First-principles data

PBEsol run on orthorhombic IrCu₃ [Pmmm] (remark: without LO-TO splitting) finished: maximum zone-center phonon frequency (no LO-TO splitting) = 241 1/cm